DFT results

Task: estimate the r2SCAN meta-GGA result for InSc4N5 in Immm, no. 71.
Answer: cell volume per atom 12 Å3/atom